Simulation summary

Compound, Symmetry, System, Functional, Result
AlTa3C2, No. 194, "point defect W_Ta (6-fold site), 5.56% W doping", r²SCAN, a-axis lattice constant 3.088 Å; length of lattice vector c 19.18 Å; average bond length at the dopant site (6 nearest neighbors) 2.201 Å; change in cell volume per atom -0.321 %
AlN, -, "(001) thin film, ~8 Å thick, outermost Al replaced by Sc", r²SCAN, conduction band minimum below the vacuum level 1.65 eV